DFT results

- monoclinic hafnia, Sn replacing Hf adjacent to N at an interstitial site (Sn_Hf–N_i), charge +2, spin 1/2, about C1 symmetry, nucleus: O with 1 N at 1.34 Å and 2 Hf at 2.19 to 2.26 Å, 1.34 Å from the atom with the most spin: PBEsol on HSE06 geometries isotropic ¹⁷O HFCC -7.86 MHz, axial component of the ¹⁷O hyperfine tensor, (A∥ − A_iso)/2 -27.9 MHz, e²qQ/h for ¹⁷O -10.4 MHz, net unpaired spin inside the atomic Voronoi polyhedron 0.158 electrons
- bare Ag(111) following bromine adsorption, 4.6 × 10¹⁴ cm⁻² Br added, 0.86 nm² cell: rev-vdW-DF2//r²SCAN+rVV10 (remark: r2SCAN+rVV10 missed its lab check on level shifts) Φ 5.55 eV, work function change upon surface modification 0.82 eV
- interstitial O in non-crystalline In2O3, at a site where it rests at charge 0 as a peroxide ion, with O bonded to In at 2.17 Å, In at 2.46 Å, In at 2.46 Å, and O bonded to In at 2.12 Å, In at 2.22 Å, Fermi level at the conduction band minimum, against ½O2: HSE06 hybrid DFT (remark: a learned potential made the glass; not checked against measurements, and a related check on crystals missed; one site in one model; may include the glass's own relaxation) energy of formation for charge state -2 -0.53 eV
- β-Si3N4(0001) with 6.0 NH2/nm² and 6.0 NH/nm², band of the bend of NH bonded to two Si (the lower in wavenumber of 2 such; one mode per cell) at the reacting site before the step N-H* + Hf(NEtMe)4 → N-Hf(NEtMe)3* + HNEtMe, 1.5 nm² cell: r²SCAN+rVV10 (remark: not checked against measurements) I_IR per cell (E ⊥ surface) 0.2 km/mol